Calculated properties

## elpasolite Cs₂KCrF₆
r2SCAN+U and HSE06 results
electronic part of the relative permittivity (ε_el): 2.25
ε_0 − ε_∞: 4.08
refractive index n: 1.50
optical anisotropy Δn: 0.000
below-gap reflectance: 0.040
electronic polarizability: 12.7 Å³ per formula unit

## RbPrTe₄ in P4/nbm, no. 125
r2SCAN and r2SCAN+rVV10 results
electronic part of the relative permittivity (ε_el): 8.45
ε_0 − ε_∞: 2.79
refractive index n: 2.91
optical anisotropy Δn: 1.087
below-gap reflectance: 0.238
electronic polarizability: 37.4 Å³ per formula unit

## SrRuO₄ in I4₁/amd, no. 141
r2SCAN and HSE06 results
electronic part of the relative permittivity (ε_el): 3.27
ε_0 − ε_∞: 5.97
refractive index n: 1.81
optical anisotropy Δn: 0.128
below-gap reflectance: 0.083
electronic polarizability: 10.2 Å³ per formula unit

## CaMg2WN4 in Pmn21
HSE06 results
electronic part of the relative permittivity (ε_el): 4.48
refractive index n: 2.12
optical anisotropy Δn: 0.051
below-gap reflectance: 0.128
electronic polarizability: 14.4 Å³ per formula unit

## Ca₂Ru₂O₇ in Ima2, no. 46
r2SCAN and HSE06 results
electronic part of the relative permittivity (ε_el): 7.44
ε_0 − ε_∞: 29.1
refractive index n: 2.73
optical anisotropy Δn: 0.228
below-gap reflectance: 0.215
electronic polarizability: 21.7 Å³ per formula unit

## Co(VO)₂(PO₄)₂·4H₂O in P1̄, no. 2
r2SCAN+U and HSE06 results
electronic part of the relative permittivity (ε_el): 2.81
ε_0 − ε_∞: 2.99
refractive index n: 1.68
optical anisotropy Δn: 0.011
below-gap reflectance: 0.064
electronic polarizability: 23.5 Å³ per formula unit

## InSbS₃ in Pnma, no. 62
r2SCAN and r2SCAN+rVV10 results
electronic part of the relative permittivity (ε_el): 8.43
ε_0 − ε_∞: 18.2
refractive index n: 2.90
optical anisotropy Δn: 0.289
below-gap reflectance: 0.238
electronic polarizability: 20.1 Å³ per formula unit

## La(H2PO2)3·H2O in P-1
HSE06 results
electronic part of the relative permittivity (ε_el): 2.60
refractive index n: 1.61
optical anisotropy Δn: 0.031
below-gap reflectance: 0.055
electronic polarizability: 18.0 Å³ per formula unit

## spinel Lu₂MgSe₄
HSE06 results
electronic part of the relative permittivity (ε_el): 5.51
refractive index n: 2.35
optical anisotropy Δn: 0.000
below-gap reflectance: 0.162
electronic polarizability: 26.6 Å³ per formula unit

## KSmPdO₃ in C2/m, no. 12
r²SCAN results
electronic part of the relative permittivity (ε_el): 5.11
ε_0 − ε_∞: 8.00
refractive index n: 2.26
optical anisotropy Δn: 0.536
below-gap reflectance: 0.149
electronic polarizability: 12.6 Å³ per formula unit

## dysprosium oxysulfide in P3̄m1, no. 164
HSE06 results
electronic part of the relative permittivity (ε_el): 4.59
refractive index n: 2.14
optical anisotropy Δn: 0.010
below-gap reflectance: 0.132
electronic polarizability: 10.6 Å³ per formula unit

## NiTiMoO6 in P42nm
HSE06 results
electronic part of the relative permittivity (ε_el): 6.64
refractive index n: 2.58
optical anisotropy Δn: 0.080
below-gap reflectance: 0.194
electronic polarizability: 14.9 Å³ per formula unit

## Mn₄SnH₂Si₄B₂O₁₈ in P1̄, no. 2
r2SCAN+U and HSE06 results
electronic part of the relative permittivity (ε_el): 2.88
ε_0 − ε_∞: 4.69
refractive index n: 1.70
optical anisotropy Δn: 0.016
below-gap reflectance: 0.067
electronic polarizability: 31.3 Å³ per formula unit

## indium(I) tetrafluoroborate in Pnma, no. 62
HSE06 results
electronic part of the relative permittivity (ε_el): 2.41
refractive index n: 1.55
optical anisotropy Δn: 0.003
below-gap reflectance: 0.047
electronic polarizability: 7.05 Å³ per formula unit

## rubidium disulfide in Immm, no. 71
r2SCAN and r2SCAN+rVV10 results
electronic part of the relative permittivity (ε_el): 2.78
ε_0 − ε_∞: 1.84
refractive index n: 1.67
optical anisotropy Δn: 0.103
below-gap reflectance: 0.063
electronic polarizability: 12.9 Å³ per formula unit

## Li₅NBr₂ in Immm, no. 71
r²SCAN results
electronic part of the relative permittivity (ε_el): 3.45
ε_0 − ε_∞: 4.21
refractive index n: 1.86
optical anisotropy Δn: 0.028
below-gap reflectance: 0.090
electronic polarizability: 14.7 Å³ per formula unit